Calculated properties

compound & space group & functional & remark & result \\
\hline
Cd₄AgP₁₁ & F4̄3m & HSE06 & - & computed Eg^dir 0.77 eV \\
Fe₁₅Ti₆Si₇ & R3̄ & r2SCAN & - & volumetric mass density 7.02 g/cc; decomposition energy (negative if stable) 32 meV atom⁻¹; cohesive energy 5.12 eV/atom; total density of states (TDOS) at EF 0.34 per eV per atom \\
beta-diindium triselenide & - & r2SCAN+rVV10 & - & net magnetic moment μ 0.0 μB per atom \\
Dy2ZnTiO6 & Pm & HSE06 & 4f levels left out & computed energy band gap 5.0 eV \\